DFT results

* trigonal In3Al3NP5 (P3m1), +1% [1-100] uniaxial strain: r²SCAN+D4 strain energy Es 0.709 meV atom⁻¹, σ (uniaxial, tension positive) 1.125 GPa
* monoclinic diindium trisulfide (C2/m), under biaxial strain of +2% in the (001) plane: PET-OMat-S+D3(BJ) (machine-learned potential) strain energy Es 5.579 meV atom⁻¹, average in-plane stress (tensile positive) 1.901 GPa
* rhombohedral CdGa4P4Se (R3m), +0.5% [0001] uniaxial strain: MACE-MPA-0 (machine-learned potential) strain energy Es 0.200 meV atom⁻¹, σ (uniaxial, tension positive) 0.575 GPa
* cubic Sr2RuH6 (Fm-3m), under biaxial strain of +3% in the (001) plane: PET-MAD-S 1.6+D3(BJ) (machine-learned potential) strain energy Es 8.264 meV atom⁻¹, average in-plane stress (tensile positive) 3.542 GPa
* Sc3GaAlN5 (R3m), +3% uniaxial strain along [0001], other dimensions held: r²SCAN strain energy Es 11.52 meV atom⁻¹, σ (uniaxial, tension positive) 9.286 GPa
* rhombohedral Ga4Al3P3Sb4 (R3m), [0001]–[1-100] shear strain: +4.5%: r²SCAN strain energy Es 5.659 meV atom⁻¹, σ_shear 1.620 GPa
* delafossite copper indium oxide (R-3m), [0001]–[1-100] shear strain: +3.6%: r²SCAN strain energy Es 1.037 meV atom⁻¹, σ_shear 0.675 GPa
* tetragonal magnesium boronitride (P4/mmm), +1% [001] uniaxial strain: r²SCAN strain energy Es 0.824 meV atom⁻¹, σ (uniaxial, tension positive) 2.663 GPa
* post-perovskite magnesium metasilicate, -1% [010] uniaxial strain: rigid-ion Morse (force field) strain energy Es 0.945 meV atom⁻¹, σ (uniaxial, tension positive) -3.527 GPa
* rhombohedral ZnPbF6 (R-3), +1% [1-100] uniaxial strain: r²SCAN strain energy Es 0.127 meV atom⁻¹, σ (uniaxial, tension positive) 0.285 GPa
* diamond (carbon), under biaxial strain of -3% in the (110) plane: r²SCAN strain energy Es 42.84 meV atom⁻¹, average in-plane stress (tensile positive) -42.92 GPa
* Zr2MoAu (Fm-3m), +3% biaxial strain in the (001) plane: EAM (force field) strain energy Es 3.601 meV atom⁻¹, average in-plane stress (tensile positive) 1.238 GPa